First-principles data

Within r2SCAN+rVV10, HfGeTe4 (space group Cmc2_1) (anion: Te) is found to have a hydrolysis reaction energy ΔE for H2Te generation of -0.72 eV per H₂O.